First-principles data

We ran PBE on the (001) surface of FeSi-type OsSi in P213 (7.2 Å film) and found that its mean NN distance is 2.394 Å, its z$_{max}$ − z$_{min}$ of the slab's atomic positions is 5.607 Å and its shortest nearest-neighbor distance is 2.347 Å.
We ran PBEsol on the In$_4$GaP$_5$(1 0 0) surface in Imm2 (8.2 Å thick film) and found that its mean NN distance is 2.451 Å, its z$_{max}$ − z$_{min}$ of the slab's atomic positions is 6.784 Å and its shortest nearest-neighbor distance is 2.323 Å.
We ran PBE on the (11-20) surface of alpha-MnTe in P63/mmc (8.4 Å film) (remark: not the ground state) and found that its mean NN distance is 2.768 Å, its z$_{max}$ − z$_{min}$ of the slab's atomic positions is 6.973 Å and its shortest nearest-neighbor distance is 2.739 Å.
When the WMo$_2$AlN$_4$(0 1 0) surface in Cm (4.6 Å thick film) is calculated with PBE, the mean NN distance is 1.906 Å, the z$_{max}$ − z$_{min}$ of the slab's atomic positions is 3.331 Å and the shortest nearest-neighbor distance is 1.814 Å.
When the HfTiGe$_2$Si$_2$(1 0 0) surface in C2 (4.4 Å thick film) is calculated with PBE, the mean NN distance is 2.555 Å, the z$_{max}$ − z$_{min}$ of the slab's atomic positions is 3.031 Å and the shortest nearest-neighbor distance is 2.502 Å.
When the TiTa$_2$N$_3$(0 0 1) surface in I4/mmm (19.5 Å thick film) is calculated with PBEsol, the mean NN distance is 2.113 Å, the z$_{max}$ − z$_{min}$ of the slab's atomic positions is 17.57 Å and the shortest nearest-neighbor distance is 2.021 Å.
We ran PBE on the (1 0 0) surface of CsPbBr$_3$ (cesium lead tribromide) in I4/mcm (8.3 Å thick film) and found that its mean NN distance is 3.050 Å, its z$_{max}$ − z$_{min}$ of the slab's atomic positions is 7.098 Å and its shortest nearest-neighbor distance is 2.802 Å.
When the LiCuPb(11-20) surface in P6$_3$/mmc (7.0 Å thick film) is calculated with PBE, the mean NN distance is 2.753 Å, the z$_{max}$ − z$_{min}$ of the slab's atomic positions is 5.086 Å and the shortest nearest-neighbor distance is 2.650 Å.
We ran PBEsol on the Ga$_2$AlP$_3$(1 0 0) surface in I-4m2 (3.9 Å thick film) and found that its mean NN distance is 2.285 Å, its z$_{max}$ − z$_{min}$ of the slab's atomic positions is 3.409 Å and its shortest nearest-neighbor distance is 2.277 Å.
We ran PBEsol on the CdZnTe$_2$(1 1 0) surface in I-42d (11.1 Å thick film) and found that its mean NN distance is 2.639 Å, its z$_{max}$ − z$_{min}$ of the slab's atomic positions is 9.485 Å and its shortest nearest-neighbor distance is 2.564 Å.
When a freestanding sheet of SnSTe in P3m1 (2 ML) is calculated with r2SCAN+D3(BJ), the mean NN distance is 2.727 Å, the distance between the outermost atomic planes is 9.803 Å and the mean interlayer d-spacing is 6.706 Å.
When the (11-20) surface of AuGaTe2 in R3m (6.8 Å film) is calculated with PBE, the mean NN distance is 2.637 Å, the z$_{max}$ − z$_{min}$ of the slab's atomic positions is 5.292 Å and the shortest nearest-neighbor distance is 2.581 Å.
When the In$_2$Ga$_3$P$_5$(11-20) surface in R3m (5.9 Å thick film) is calculated with PBEsol, the mean NN distance is 2.391 Å, the z$_{max}$ − z$_{min}$ of the slab's atomic positions is 4.694 Å and the shortest nearest-neighbor distance is 2.315 Å.
We ran PBEsol on the half-Heusler titanium nickel tin(1 1 0) surface (4.1 Å thick film) and found that its mean NN distance is 2.369 Å, its z$_{max}$ − z$_{min}$ of the slab's atomic positions is 2.510 Å and its shortest nearest-neighbor distance is 2.255 Å.
We ran r2SCAN on the TiNbN$_2$(0 0 1) surface in I4$_1$/amd (6.4 Å thick film) and found that its mean NN distance is 2.083 Å, its z$_{max}$ − z$_{min}$ of the slab's atomic positions is 4.590 Å and its shortest nearest-neighbor distance is 1.958 Å.
When the (001) surface of AgAl in I41/amd (10.5 Å film) is calculated with PBE, the mean NN distance is 2.858 Å, the z$_{max}$ − z$_{min}$ of the slab's atomic positions is 8.402 Å and the shortest nearest-neighbor distance is 2.857 Å.
When the (11-20) surface of In2CS in P3m1 (3.8 Å film) is calculated with PBEsol, the mean NN distance is 2.195 Å, the z$_{max}$ − z$_{min}$ of the slab's atomic positions is 2.170 Å and the shortest nearest-neighbor distance is 2.102 Å.
When the (010) surface of CaZrCo4Si4 in C2/m (7.6 Å film) is calculated with PBEsol, the mean NN distance is 2.337 Å, the z$_{max}$ − z$_{min}$ of the slab's atomic positions is 6.128 Å and the shortest nearest-neighbor distance is 2.177 Å.
When the Fe$_2$CoNi$_2$(1 1 0) surface in I4/mmm (5.2 Å thick film) is calculated with PBEsol, the mean NN distance is 2.433 Å, the z$_{max}$ − z$_{min}$ of the slab's atomic positions is 3.588 Å and the shortest nearest-neighbor distance is 2.411 Å.
When the anti-NiAs-type niobium mononitride(10-10) surface (10.3 Å thick film) is calculated with PBE, the mean NN distance is 2.169 Å, the z$_{max}$ − z$_{min}$ of the slab's atomic positions is 9.081 Å and the shortest nearest-neighbor distance is 2.134 Å.
We ran rVV10 on a freestanding sheet of 3R-molybdenum ditelluride in R3m (4 ML) and found that its mean NN distance is 2.765 Å, its distance between the outermost atomic planes is 25.02 Å and its mean interlayer d-spacing is 7.123 Å.
When a freestanding sheet of Si$_3$H (Cl substituted for the outermost H atoms) is calculated with PBEsol, the mean NN distance is 2.210 Å, the distance between the outermost atomic planes is 11.18 Å and the nearest-neighbour distance from a substitution site to the rest of the slab is 2.070 Å.
When the CdNiSe$_2$(11-20) surface in R3m (4.1 Å thick film) is calculated with PBE, the mean NN distance is 2.351 Å, the z$_{max}$ − z$_{min}$ of the slab's atomic positions is 3.204 Å and the shortest nearest-neighbor distance is 2.249 Å.
We ran LDA on the (11-20) surface of rhombohedral Al4C3 in R-3m (5.0 Å film) and found that its mean NN distance is 1.938 Å, its z$_{max}$ − z$_{min}$ of the slab's atomic positions is 3.482 Å and its shortest nearest-neighbor distance is 1.909 Å.
When the TiNbO$_4$(0 1 0) surface in Cmmm (6.8 Å thick film) is calculated with PBEsol, the mean NN distance is 1.909 Å, the z$_{max}$ − z$_{min}$ of the slab's atomic positions is 6.211 Å and the shortest nearest-neighbor distance is 1.857 Å.
We ran r2SCAN+rVV10 on a sheet of MnPS3 in C2/m (2 layers) (remark: not the ground state) and found that its mean NN distance is 2.143 Å, its distance between the outermost atomic planes is 9.719 Å and its mean interlayer d-spacing is 6.479 Å.
We ran PBEsol on the GdYN$_2$(1 1 0) surface in P4/mmm (9.8 Å thick film) and found that its mean NN distance is 2.335 Å, its z$_{max}$ − z$_{min}$ of the slab's atomic positions is 7.287 Å and its shortest nearest-neighbor distance is 2.313 Å.
We ran PBEsol on the (010) surface of Li2LuBiS4 in C2/m (7.7 Å film) and found that its mean NN distance is 2.466 Å, its z$_{max}$ − z$_{min}$ of the slab's atomic positions is 5.978 Å and its shortest nearest-neighbor distance is 2.395 Å.
When the (111) surface of L12 Pd3Au in Pm-3m (4.5 Å film) is calculated with PBEsol, the mean NN distance is 2.751 Å, the z$_{max}$ − z$_{min}$ of the slab's atomic positions is 2.405 Å and the shortest nearest-neighbor distance is 2.742 Å.
We ran r2SCAN+D3(BJ) on a freestanding sheet of W$_2$MoS$_3$Se$_3$ in Cm (2 ML) and found that its mean NN distance is 2.441 Å, its distance between the outermost atomic planes is 9.840 Å and its mean interlayer d-spacing is 6.433 Å.
We ran PBEsol on the InGaAlP$_3$(0 1 0) surface in Imm2 (9.9 Å thick film) and found that its mean NN distance is 2.381 Å, its z$_{max}$ − z$_{min}$ of the slab's atomic positions is 8.489 Å and its shortest nearest-neighbor distance is 2.324 Å.
We ran PBE on the Ni$_2$Cu$_5$(11-20) surface in R-3m (5.1 Å thick film) and found that its mean NN distance is 2.443 Å, its z$_{max}$ − z$_{min}$ of the slab's atomic positions is 3.699 Å and its shortest nearest-neighbor distance is 2.390 Å.